Simulation summary

At the RPBE level, the Ba6Ga5N (10-14) surface (R-3c) shows a RPBE ΔE_ads(*N) of -0.70 eV.